a collision-limit estimate on ωB97M-V//PBE0-D3(BJ) predicts that the gas-phase reaction GaH2Cl → GaHCl + H (remark: not checked against measurements) has a log10 of an upper bound on the high-pressure rate constant in s⁻¹ (200 °C) of -19.2, a log10 of an upper bound on the high-pressure rate constant in s⁻¹ (300 °C) of -12.9 and a log10 of an upper bound on the high-pressure rate constant in s⁻¹ (400 °C) of -8.4.
ωB97M-V//PBE0-D3(BJ) predicts that the gas-phase reaction Al(CH3CH(CH2)CH3)2Br → AlH(CH3CH(CH2)CH3)Br + CH3C(CH2)CH3 (remark: this method missed its lab check) has a reaction enthalpy at 298 K of 111.7 kJ/mol.
ωB97M-V//ωB97X-D3(BJ) gives the gas-phase reaction WCl5 + SiH(NH2)3 → WHCl4 + SiCl(NH2)3 (second reactant: a molecular model of a hydride on nitride; surface modeled: silicon nitride) (remark: not checked against measurements; strong spin-orbit coupling is left out) a reaction enthalpy at 298 K of -38.6 kJ/mol, a Gibbs energy of reaction at 100 °C and 1 bar of -46.3 kJ/mol, a Gibbs energy of reaction at 200 °C and 1 bar of -48.4 kJ/mol, a Gibbs energy of reaction at 300 °C and 1 bar of -50.5 kJ/mol and a Gibbs energy of reaction at 400 °C and 1 bar of -52.6 kJ/mol.
r2SCAN+rVV10//rev-vdW-DF2 gives the reaction Mo(C6H6)(CO)3* + O* → Mo(cyclo[CCHCHCHCHCH])(CO)3* + OH* on Mo(110) (remark: this method puts whole depositions too far uphill) a reaction energy (each species adsorbed separately) of 0.91 eV.
one-shot HSE06 on r2SCAN+rVV10 orbitals and geometries predicts that a substrate-free ZrO2 film with a thickness of 8 cation layers, cut parallel to the (001) plane of the polar Pca21 crystal (polar c axis, bare surfaces, positive and negative faces defined by the polarization before relaxation) (remark: not checked against measurements; the film left that phase as it relaxed, and what it became depends on the search; the k-mesh can miss a band edge) has an ionisation energy (polarization's positive face) of 8.12 eV, an ionisation energy (polarization's negative face) of 8.16 eV, an electron affinity (polarization's positive face) of 3.00 eV, an electron affinity (polarization's negative face) of 3.04 eV and a computed band gap (counting any surface states) of 5.1 eV.
rev-vdW-DF2 gives interstitial S in the subsurface of Al/Sc-terminated Al3Sc(111) (S in its lowest-energy position at 2.15–4.3 Å depth, 1.1 atoms nm⁻²) (remark: this method missed its lab check on pure metals; metastable, as a structure with a displaced host atom lies over 1 eV lower) an absorption energy (S taken from gaseous H2S minus H2, negative if exothermic) of 1.17 eV and an energy relative to S on the surface of 3.40 eV.
LDA gives lutetium and tantalum co-doped ZrO2, monoclinic P21/c polymorph, 6.25% and 6.25% of cation sites respectively (zero stress, one Zr28Lu2Ta2O64 special quasirandom structure (SQS)) (remark: not checked against measurements) a computed band gap (counting any defect levels) of 3.5 eV.
rev-vdW-DF2 gives CHCCHCO* → CCCHCO* + H* on the Si-terminated CoSi2(111) surface (remark: this method missed its lab check) an activation barrier from the adsorbed reactant of 1.46 eV and an energy of the transition state relative to the gas-phase reactant of -1.70 eV.
HSE06 predicts that F on O's site next to N on O's site in HfO2 [Pca21] (in its lowest form at each charge) (remark: the supercell may bias an open shell's anisotropy; not checked against measurements) has a change in formation energy at a hydrostatic volume change of -1.5% (charge +1, Fermi level at the valence band top) of 52 meV, a change in formation energy at a hydrostatic volume change of +1.5% (charge +1, Fermi level at the valence band top) of -56 meV, a change in formation energy at -2% biaxial strain in the (001) plane (charge +1, Fermi level at the valence band top) of 90 meV, a change in formation energy at +2% biaxial strain in the (001) plane (charge +1, Fermi level at the valence band top) of -89 meV, a change in formation energy at -1% strain under uniaxial stress along [100] (charge +1, Fermi level at the valence band top) of 27 meV and a change in formation energy at +1% strain under uniaxial stress along [100] (charge +1, Fermi level at the valence band top) of -28 meV.
ωB97M-V/SMD//B3LYP-D4 predicts that Ge–Si bond cleavage in GeH2(SiH3)-SiH3 (a cluster model of SiGe) by H3PO4 in aqueous solution (explicit solvation by 3 extra waters, 1 molar etchant, direct channel, not via an adduct) (remark: this method missed its lab check; the change with temperature is unreliable; ωB97M-V's barriers for Ge and SiGe are far above those from measured etch rates) has a Gibbs energy barrier at 80 °C (largest rise from the reactants or any minimum reached first) of 196.8 kJ/mol, a log10 of the Eyring rate per bond in s⁻¹ (80 °C, 1 mol/L of etchant) of -16.2, a Gibbs energy barrier at 160 °C (largest rise from the reactants or any minimum reached first) of 212.5 kJ/mol and a log10 of the Eyring rate per bond in s⁻¹ (160 °C, 1 mol/L of etchant) of -12.7.
HSE06 ΔSCF on r2SCAN+rVV10 geometries gives a surface Al atom (bonded to 3 N, and to C of the adsorbate; 0.1 Å above the adsorbate-free surface's top heavy atom) beside intact adsorbed C2H4 on pristine AlN(10-10) (at a coverage of 1.08/nm²) (remark: its lab check passed, but had no case like this; its calibration, in a metal, may not carry over) a core-level Al 2p3/2 binding energy (from the vacuum level of the adsorbate-free surface, calibrated to one measured line) of 77.49 eV.
PBE0-D3(BJ) predicts that the gas-phase reaction Sc(MeCp)3 → ScH(MeCp)2 + cyclo[C(CH2)CHCHCHCH] (remark: not checked against measurements) has a reaction enthalpy at 298 K of 233.2 kJ/mol and a reaction entropy at 298 K and 1 bar of 189 J/(mol K).
HSE06 on r2SCAN geometries gives a Ga atom (neighbours O at 1.86, 1.93, 1.93 and 1.99 Å; nearest metal Ga at 2.90 Å; 1.85 Å from the defect) at an O vacancy (charge +1; the missing O was bonded to 3 Ga; nearest metals Ga at 1.8 Å, Ga at 1.8 Å, Ga at 2.8 Å, Ga at 3.1 Å and Ga at 3.6 Å) in amorphous-phase Ga2O3 (remark: a learned potential made the glass; this form is never the stable one in HSE06) a net s spin on the atom (in its PAW sphere) of 0.045 electrons, a net p spin on the atom (in its PAW sphere) of 0.045 electrons and a net d spin on the atom (in its PAW sphere) of 0.013 electrons.
RPBE gives interfacial H at coincident Cu(111)/Ru(0001) (areal solute density 1/0.72 nm⁻², commensurate 13:12 surface cells, θ = 16.1°, ε(Ru) = -2.7%, -2.7%) (remark: not checked against measurements; an idealized interface, with no sites tried inside the Ru) a segregation energy from an interstitial site in bulk Cu (negative if bound) (most stable site) of -0.40 eV.
ωB97M-V//ωB97X-D3(BJ) predicts that the gas-phase dissociative electron attachment e⁻ + GaMe2(OAc) → GaMe(OAc) + CH3⁻ (remark: not checked against measurements) has a thermochemical threshold energy at 0 K of 3.29 eV.
ωB97M-V/SMD//B3LYP-D4 with no outer waters predicts that [Ga(OH)2(H2O)4]+ in water (octahedral, S = 0) has a HOMO energy of -10.870 eV, a LUMO energy (may be a diffuse state) of 0.322 eV, a continuum solvation energy of -358.5 kJ/mol and a dipole moment (about the center of mass) of 4.54 D.
HSE06-D3(BJ)//r2SCAN+rVV10 predicts that the reaction Al* + 3 F* + SiI4(g) → Al vacancy + AlF2I(g) + SiFI3(g) at a top Al atom (originally bonded to 5 F) on α-AlF3(01-12) at its fivefold site (1.92 nm² cell) (remark: r2SCAN+rVV10 missed its lab check on which materials etch) has an overall reaction energy per atom removed of 5.07 eV.
r2SCAN+rVV10 gives the etch step (*N)2(*NH)SiBr + HF(g) → (*N)2(*NH)SiF + HBr(g) (HF replacing Br) on β-Si3N4(0001) with NH2 and NH coverages of 6.0 and 6.0 nm⁻² (cell area 1.50 nm²) a length of the new Si-F bond in the product of 1.61 Å.
LDA on rescaled PBEsol geometries gives the [1-11] step on the (110) surface of nickel monoaluminide [Pm-3m] (one atomic layer in height, derived from (4 3 -1) without reconstruction, steps separated by terraces of width 8.2 Å) (remark: such dipoles came out smaller than the few measured ones) a step dipole moment per period (positive if it lowers the work function) of 0.167 D.
harmonic transition-state theory on rev-vdW-DF2 predicts that C2H5 dissociation into CH3 and CH2 on the Si-terminated (011) surface of PtSi (lattice axes b < a < c) (remark: this method missed its lab check on barriers) has a log10 of the forward rate constant in s⁻¹ (200 °C) of -13.9, a log10 of the forward rate constant in s⁻¹ (300 °C) of -9.2, a log10 of the forward rate constant in s⁻¹ (400 °C) of -5.9 and a log10 of the backward rate constant in s⁻¹ (300 °C, per site at unit coverages) of -6.9.
r2SCAN+rVV10 gives the etch step (*Si)2(*SiCl)SiCl + HF(g) → (*Si)2SiClF + *SiHCl (HF breaking the Si-Si dimer bond) on Si(100)-(2×1), with one Cl on each dimer atom (1.18 nm² cell) (remark: this method missed its lab check on barriers) an activation barrier (from the adsorbed state) of 1.65 eV, a transition-state energy (relative to the separated reactants) of 1.48 eV and a reverse barrier of 2.09 eV.
r2SCAN gives the 90-degree Shockley partial in aluminium antimonide [F-43m] (Burgers vector 1/6⟨112⟩, line along ⟨110⟩, glide plane (111), core structure: glide set, with the single-period reconstruction, dipole array with cores 21 Å apart) (remark: not checked against measurements; the cell has little or no gap, so it may not be converged) a smallest bond angle (at the Sb core) of 87 degrees and a largest bond angle (at the Sb core) of 141 degrees.
scalar-relativistic LDA gives an isolated pair of neutral Br and I atoms (lowest electronic state found, head-on collision, by centre-of-mass energy) (remark: not checked against measurements) a distance of closest approach (at 1000 eV) of 0.683 Å and a distance of closest approach (at 3000 eV) of 0.4799 Å.
RPBE//rev-vdW-DF2 gives CHNH on the (111) surface of platinum (remark: the same calculation in rev-vdW-DF2 missed its lab check) a formation energy (against CH4(g), NH3(g) and H2(g)) of 1.92 eV.
RPBE on rescaled PBEsol geometries predicts that cobalt metal [P63/mmc] (remark: not checked against measurements) has a bulk ballistic conductance per area at 300 K (along [10-10]) of 1.04 ×10¹⁵ S/m².
B2GP-PLYP-D3(BJ)//ωB97X-D3(BJ) predicts that the electron-impact fragmentation of Hf(NH2)3 gas into the positive ion Hf(NH2)2⁺ and the negative ion NH2⁻ (remark: not checked against measurements) has a thermochemical threshold energy at 0 K of 9.92 eV.
PBE0-D3(BJ)//ωB97X-D3(BJ) predicts that the gas-phase oxidative addition Ru(Me-amd)2(CO) + SiH4 → RuH(Me-amd)2(SiH3)(CO) (Me-amd: N,N'-dimethylacetamidinate) (remark: the same calculation in ωB97M-V missed its lab check on transition metals' reaction enthalpies; a species has a lower, rearranged form; the bond is only partly broken in the product) has a reaction enthalpy at 298 K of -107.4 kJ/mol.
CCSD(T)//PBE0-D3(BJ) predicts that the gas-phase reaction SiPhCl3 → SiCl3 + Ph (remark: not checked against measurements) has a bond dissociation enthalpy at 298 K of 429.8 kJ/mol.
r2SCAN gives the (-6 6 5)/(-7 7 1) asymmetric tilt boundary of fcc copper with a 24.7° rotation around the common [110] axis (remark: a lower structure may exist; may depend on the cell's size) an excess volume per area of 0.30 Å and a shortest Cu-Cu distance of 2.34 Å.
r2SCAN+rVV10 gives a C atom (bonded to O and 2 C, and to Ge of the surface) of intact adsorbed acetylacetone (enol) on pristine p(2×2)-reconstructed Ge(100) with buckled dimers (at a coverage of 0.78/nm²) a bond length C-O of 1.43 Å, a shortest bond length C-C of 1.49 Å, a longest bond length C-C of 1.51 Å, a bond length C-Ge (to the surface) of 2.05 Å and a height above the adsorbate-free surface's top heavy atom of 1.6 Å.
LAK on r2SCAN geometries gives a Zn atom (bonded to 4 O; 3.41 Å from the defect) at an O vacancy holding one H (charge +1; as H on metal; the missing O was bonded to 1 In and 2 Zn; nearest metals Zn at 1.8 Å, In at 2.2 Å, Zn at 2.3 Å, In at 2.8 Å and Ga at 3.1 Å) in amorphous InGaZnO4 (cooled at 270 K/ps) (remark: such values missed their lab check; a learned potential made the glass; includes a lasting rearrangement of the glass) a quadrupole coupling C_Q of ⁶⁷Zn of -23.7 MHz.
r2SCAN predicts that B1-phase GaN with Si occupying 18.8% of the cation sites and 6.25% of the cation sites vacant for charge compensation (zero stress, one Ga36Si9N48 special quasirandom structure (SQS)) (remark: not checked against measurements) has a lattice constant a of 4.172 Å.